1. atom of fluorine adsorbed on NH2- and H-functionalized Si(100)-2×1 (one of each on every dimer, NH2 groups aligned on the same side of the row), 0.85/nm² coverage: r2SCAN+rVV10 (remark: a bond of the surface opens; some Bader basins are ill defined) Q_Bader(adsorbate), net -0.89 e
2. wurtzite AlN with La on 8.33% of the cation sites, (0001) film at +1% biaxial strain, one quasi-random Al44La4N48 cell, single domain: r2SCAN+rVV10 clamped-ion piezoelectric coefficient e33 -0.48 C/m², e33, ionic part 2.18 C/m², clamped-ion C33 415 GPa
3. amorphous indium gallium zinc oxide with an atomic ratio of In:Ga:Zn = 3:1:2, Ga atom (bonded to 5 O; 3.29 Å from the defect) at an O vacancy holding one H (charge -1; as H on metal; the missing O was bonded to 3 In and 1 Zn; nearest metals In at 1.7 Å, In at 2.1 Å, In at 2.5 Å, In at 2.7 Å and Zn at 3.7 Å): r2SCAN (remark: such values missed their lab check; a learned potential made the glass; it may ionize in a larger cell; metals trap two of the electrons, and in HSE06 such forms are almost never as stable as charge +1) ⁷¹Ga C_Q 10.8 MHz, asymmetry parameter of the nuclear quadrupole interaction 0.68
4. substitutional C at the Si site near the interface between SiO2 and the polar faces of 4H-SiC, C-coordinated site (CN = 4) in 4H-SiC, d = 1.4 Å from interface 2, (000-1) C face in contact with SiO2: TASK (remark: one site in one model; one charge is only metastable; the same calculation in HSE06 missed its lab check) trap energy E_T − E_V for the +1/0 transition, with E_V of 4H-SiC -0.32 eV, trap energy E_T − E_V for the 0/-1 transition, with E_V of 4H-SiC 3.20 eV
5. atomic O adsorbed on fluorinated monoclinic HfO2(-111), with 18.3 F per nm², coverage 0.76 per nm²: ωB97M-V//r2SCAN+rVV10 (remark: not checked against measurements; the surface is metastable, as it has a lower form; a bond of the surface opens) adsorption energy, negative when adsorption is favourable -1.55 eV, adsorption energy E_ads, with ½ E(O2) as the adsorbate reference 1.12 eV
6. bare Pt(111) slab, one impact of a neutral 6.8 eV Xe atom, polar angle of incidence 30°, impact parameters of 1.34 Å and 1.09 Å with respect to two first-layer Pt atoms, surface temperature 0 K, depth counted downward from the top host atom: r2SCAN molecular dynamics (remark: one trajectory, not a mean) projectile d_NN (t = 1.3 fs) 4.45 angstrom, projectile d_NN (t = 24 fs) 3.77 angstrom, projectile d_NN (t = 44.4 fs) 3.16 angstrom, projectile d_NN (t = 64.9 fs) 2.59 angstrom, projectile d_NN (t = 87.4 fs) 2.15 angstrom, projectile d_NN (t = 93 fs) 2.13 angstrom
7. unsupported (001) thin film of I41/amd anatase TiO2 with a thickness of 6 metal-atom layers, 2×2 supercell, 8 H2O adsorbed on each surface per 57 Å² cell: r2SCAN on r2SCAN+rVV10 geometries (remark: not checked against measurements; these methods wrongly put other TiO2 phases below rutile) E − E(bulk P42/mnm rutile + free H2O) at 0 K -289.6 meV per cation, bulk transformation energy from rutile (P42/mnm) to the polymorph from which the slab was cut -42.5 meV per cation
8. clean (0001) surface of cobalt, C atom (bonded to H, O and 2 C) of intact adsorbed iPrOH, adsorption density 1.19 nm⁻²: RPBE ΔSCF on r2SCAN+rVV10 geometries (remark: not checked against measurements) core-level C 1s binding-energy shift (relative to C bonded to H, O and 2 C in gaseous iPrOH, after adding the adsorbate-free surface's work function) -1.03 eV
9. amorphous InGaZnO4 of low density (5.24 g/cm³), Zn atom (bonded to 4 O at 1.95 to 2.18 Å), defect-free, quenched sample 4: r2SCAN (remark: such values missed their lab check; a learned potential made the glass) ⁶⁷Zn quadrupole coupling C_Q (eQV_zz/h) 24.9 MHz, asymmetry parameter of the nuclear quadrupole interaction 0.26
10. Cd-substituted wurtzite ZnO (25% cation-site substitution), (0001) film, biaxial strain ε = +3%, one quasi-random cation arrangement in a Zn36Cd12O48 cell: r2SCAN+rVV10 (remark: not checked against measurements) a-axis lattice constant 3.419 angstrom, c lattice parameter 5.089 angstrom
11. β-gallium(III) oxide, Se on the O site (SeO), Wyckoff position 4i, 3-fold coordinated by Ga, average bond length 1.91 Å: DD-RSH-CAM (remark: this charge state isn't settled) nearest-neighbour Se–O distance, charge state +6 1.68 angstrom, displacement of Se from the lattice site in charge state +6 1.71 angstrom, nearest-neighbour Se–O distance, charge state +4 1.76 angstrom, displacement of Se from the lattice site in charge state +4 0.84 angstrom, nearest-neighbour Se–O distance, charge state +2 1.80 angstrom, displacement of Se from the lattice site in charge state +2 0.73 angstrom
12. decomposition of surface-bound CH3N(CH2)CH2CH(CH3)O to surface-bound CH3N(CH)CH2CH(CH3)O and hydrogen adatom on Ni(111): optB88-vdW//rev-vdW-DF2 (remark: the same calculation in rev-vdW-DF2 missed its lab check) activation barrier relative to the adsorbed reactant 0.73 eV